First-principles data

Hf at the Zr position complexed with Ge at the Zr position (Hf_Zr–Ge_Zr) in monoclinic zirconium dioxide (P21/c, No. 14) (charge +1, spin 1/2, about C1 symmetry, nucleus: O with 1 Ge at 1.92 Å, 1 Hf at 2.26 Å and 2 Zr at 2.28 to 2.79 Å, 2.46 Å from the atom with the most spin) was studied in PBEsol on HSE06 geometries, where its isotropic ¹⁷O hyperfine constant A_iso equals -11.6 MHz, its anisotropic ¹⁷O hyperfine coupling constant b (A∥ = a + 2b) equals -19.8 MHz, its eQV_zz/h at the ¹⁷O nucleus equals -4.06 MHz and its ∫(ρ↑ − ρ↓) dV over the atom's Voronoi cell equals 0.128 electrons.
Within HSE06, W at the Hf position complexed with Lu at the Hf position (W_Hf–Lu_Hf) in monoclinic hafnia (P21/c, No. 14) (charge -1, spin 1, about C1 symmetry, nucleus: O with 1 W at 1.99 Å, 1 Hf at 2.03 Å and 1 Lu at 2.27 Å, 1.99 Å from the atom with the most spin) is found to have an isotropic ¹⁷O hyperfine constant A_iso of 0.15 MHz, an anisotropic ¹⁷O hyperfine coupling constant b (A∥ = a + 2b) of -2.67 MHz, an eQV_zz/h at the ¹⁷O nucleus of -2.76 MHz, an asymmetry parameter η of 0.49, a ∫(ρ↑ − ρ↓) dV over the atom's Voronoi cell of 0.064 electrons and a net p-electron spin within the atom's projector augmented-wave sphere of 0.017 electrons.
Within HSE06, Sn at the Si position complexed with Ge at the Si position (Sn_Si–Ge_Si) in alpha-quartz silica (charge -1, spin 1/2, about C1 symmetry, nucleus: O with 1 Si at 1.58 Å and 1 Sn at 1.98 Å, 1.98 Å from the atom with the most spin) (remark: a lower, rearranged state exists) is found to have an isotropic ¹⁷O hyperfine constant A_iso of -40.9 MHz, an anisotropic ¹⁷O hyperfine coupling constant b (A∥ = a + 2b) of -3.03 MHz, an eQV_zz/h at the ¹⁷O nucleus of -5.09 MHz, an asymmetry parameter η of 0.38, a ∫(ρ↑ − ρ↓) dV over the atom's Voronoi cell of 0.021 electrons and a PAW-sphere s spin population of the atom of 0.005 electrons.
Zn at the Ga position complexed with Fe at the Ga position (Zn_Ga–Fe_Ga) in β-gallium(III) oxide (C2/m, No. 12) (charge -1, spin 5/2, on the Ga site with 4 O at a mean 1.84 Å and the Ga site with 6 O at a mean 2.00 Å, about C1 symmetry, nucleus: O with 1 Fe at 1.88 Å, 1 Ga at 1.89 Å and 1 Zn at 1.93 Å, 1.88 Å from the atom with the most spin) was studied in PBEsol on HSE06 geometries, where its isotropic ¹⁷O hyperfine constant A_iso equals -12.7 MHz, its anisotropic ¹⁷O hyperfine coupling constant b (A∥ = a + 2b) equals -1.91 MHz, its eQV_zz/h at the ¹⁷O nucleus equals 2.82 MHz and its ∫(ρ↑ − ρ↓) dV over the atom's Voronoi cell equals 0.256 electrons.
An In-site vacancy complexed with N at the O position (V_In–N_O) in cubic indium(III) oxide (charge 0, spin 1, on the In site with 6 O at a mean 2.19 Å, about C1 symmetry, nucleus: O with 4 In at 2.17 to 2.22 Å, 2.91 Å from the atom with the most spin) was studied in PBEsol on HSE06 geometries, where its isotropic ¹⁷O hyperfine constant A_iso equals -9.63 MHz, its anisotropic ¹⁷O hyperfine coupling constant b (A∥ = a + 2b) equals -1.63 MHz and its ∫(ρ↑ − ρ↓) dV over the atom's Voronoi cell equals 0.036 electrons.
An Al-site vacancy complexed with C at the Al position (V_Al–C_Al) in α-aluminum oxide (charge +1, spin 3/2, about C1 symmetry, nucleus: O with 3 Al at 1.87 to 1.94 Å, 9.38 Å from the atom with the most spin, mean of 2 alike) was studied in HSE06 (remark: a state with opposed spins is lower; the ground state is unsure), where its isotropic ¹⁷O hyperfine constant A_iso equals -16.3 MHz, its anisotropic ¹⁷O hyperfine coupling constant b (A∥ = a + 2b) equals -40.3 MHz, its eQV_zz/h at the ¹⁷O nucleus equals -13.1 MHz, its asymmetry parameter η equals 0.20, its ∫(ρ↑ − ρ↓) dV over the atom's Voronoi cell equals 0.779 electrons and its PAW-sphere s spin population of the atom equals 0.012 electrons.
Within HSE06, an O-site vacancy complexed with Ga at the Ge position (V_O–Ga_Ge) in argutite (germania) (charge 0, spin 1/2, about Cs symmetry, nucleus: O with 3 Ge at 1.86 to 1.91 Å, 1.91 Å from the atom with the most spin) (remark: this charge is never the stable one) is found to have an isotropic ¹⁷O hyperfine constant A_iso of -52.7 MHz, an anisotropic ¹⁷O hyperfine coupling constant b (A∥ = a + 2b) of -7.88 MHz, an eQV_zz/h at the ¹⁷O nucleus of 8.04 MHz, an asymmetry parameter η of 0.12, a ∫(ρ↑ − ρ↓) dV over the atom's Voronoi cell of 0.051 electrons and a PAW-sphere s spin population of the atom of 0.006 electrons.
Within DD-PBE0 on HSE06 geometries, Os at the Ti position (Os_Ti) in tetragonal STO (I4/mcm, No. 140) (charge +1, spin 3/2, about C1 symmetry, nucleus: O with 1 Os at 1.93 Å, 1 Ti at 2.05 Å and 2 Sr at 2.66 to 2.76 Å, 1.93 Å from the atom with the most spin, mean of 2 alike) (remark: some of the distortion may be the host's own) is found to have an isotropic ¹⁷O hyperfine constant A_iso of -2.33 MHz, an anisotropic ¹⁷O hyperfine coupling constant b (A∥ = a + 2b) of 4.36 MHz, an eQV_zz/h at the ¹⁷O nucleus of -3.99 MHz and a ∫(ρ↑ − ρ↓) dV over the atom's Voronoi cell of 0.164 electrons.
Ir at the Zn position (Ir_Zn) in B4 zinc oxide (charge +1, spin 1, about Cs symmetry, nucleus: O with 4 Zn at 1.96 to 1.97 Å, 5.11 Å from the atom with the most spin, mean of 2 alike) was studied in PBEsol on HSE06 geometries, where its isotropic ¹⁷O hyperfine constant A_iso equals -6.19 MHz, its anisotropic ¹⁷O hyperfine coupling constant b (A∥ = a + 2b) equals -0.63 MHz, its eQV_zz/h at the ¹⁷O nucleus equals -0.14 MHz and its ∫(ρ↑ − ρ↓) dV over the atom's Voronoi cell equals 0.009 electrons.
Within r2SCAN on HSE06 geometries, Mg at the Hf position complexed with La at the Hf position (Mg_Hf–La_Hf) in HZO (HfZrO4) (Pc, No. 7) (polar orthorhombic phase, Hf and Zr in alternate (001) planes, charge 0, spin 1/2, about C1 symmetry, nucleus: O with 2 Zr at 2.09 to 2.10 Å, 1 O at 2.15 Å and 1 Hf at 2.58 Å, with the most spin) (remark: a lower, rearranged state exists; in a test radical the isotropic part was over 25% off the all-electron value) is found to have an isotropic ¹⁷O hyperfine constant A_iso of -78.5 MHz and an anisotropic ¹⁷O hyperfine coupling constant b (A∥ = a + 2b) of -90.7 MHz.
Si at the Y position complexed with Al at the Y position (Si_Y–Al_Y) in C-type yttria (charge 0, spin 1/2, on the Y site with 6 O at a mean 2.28 Å and the Y site with 6 O at a mean 2.28 Å, about C1 symmetry, nucleus: O with 1 Si at 1.66 Å and 3 Y at 2.47 to 2.79 Å, 2.72 Å from the atom with the most spin) was studied in r2SCAN on HSE06 geometries (remark: this charge is never the stable one; in a test radical the isotropic part was over 25% off the all-electron value), where its isotropic ¹⁷O hyperfine constant A_iso equals -36.4 MHz and its anisotropic ¹⁷O hyperfine coupling constant b (A∥ = a + 2b) equals -2.13 MHz.
Within PBEsol on HSE06 geometries, N at the O position complexed with N at the O position (N_O–N_O) in periclase (magnesium oxide) (charge +1, spin 1/2, about D2h symmetry, nucleus: O with 6 Mg at 1.95 to 2.14 Å, 3.16 Å from the atom with the most spin, mean of 4 alike) (remark: this charge is never the stable one) is found to have an isotropic ¹⁷O hyperfine constant A_iso of 0.70 MHz, an anisotropic ¹⁷O hyperfine coupling constant b (A∥ = a + 2b) of -0.13 MHz, an eQV_zz/h at the ¹⁷O nucleus of 0.57 MHz and a ∫(ρ↑ − ρ↓) dV over the atom's Voronoi cell of -0.001 electrons.
Within HSE06, Y at the Hf position complexed with P at the Si position (Y_Hf–P_Si) in zircon-type hafnium silicate (charge -1, spin 1/2, about C1 symmetry, nucleus: O with 1 P at 1.58 Å, 1 Hf at 2.24 Å and 1 Y at 2.32 Å, 1.58 Å from the atom with the most spin) (remark: this charge is never the stable one) is found to have an isotropic ¹⁷O hyperfine constant A_iso of -8.24 MHz, an anisotropic ¹⁷O hyperfine coupling constant b (A∥ = a + 2b) of -3.29 MHz, an eQV_zz/h at the ¹⁷O nucleus of -5.64 MHz, an asymmetry parameter η of 0.33, a ∫(ρ↑ − ρ↓) dV over the atom's Voronoi cell of 0.017 electrons and a PAW-sphere s spin population of the atom of 0.001 electrons.
Si at the La position complexed with N at the O position (Si_La–N_O) in A-lanthana (charge +3, spin 1/2, on the O site with 4 La at a mean 2.39 Å, about C1 symmetry, nucleus: O with 1 N at 1.36 Å and 4 La at 2.71 to 3.03 Å, 1.36 Å from the atom with the most spin) was studied in HSE06, where its isotropic ¹⁷O hyperfine constant A_iso equals -28.6 MHz, its anisotropic ¹⁷O hyperfine coupling constant b (A∥ = a + 2b) equals -49.0 MHz, its eQV_zz/h at the ¹⁷O nucleus equals -11.4 MHz, its asymmetry parameter η equals 0.76, its ∫(ρ↑ − ρ↓) dV over the atom's Voronoi cell equals 0.279 electrons and its PAW-sphere s spin population of the atom equals 0.005 electrons.